First-principles data

rutile tin(IV) oxide, Ga(Sn)–Nb(Sn) center, charge 0, atom: Nb with 6 O at 1.92 to 2.08 Å, part of the defect
functional: PBEsol ΔSCF on r2SCAN geometries
remark: such values missed their lab check, which had only other elements; less sure, as charge may have moved towards the hole
Nb 3d core-level shift with respect to Nb_Sn in the +1 charge state: -0.52 eV